K₂BeTe₂ in Ibam, #72 | r²SCAN | calculated band gap: 2.91 eV